{"compound": "orthorhombic Ag2S2SeSn", "space_group": "Cmc21", "method": "HSE06+D3", "formation enthalpy [eV per atom]": -0.28}
{"compound": "rhombohedral C3OTi4", "space_group": "R-3m", "method": "r²SCAN", "formation enthalpy [eV per atom]": -1.47}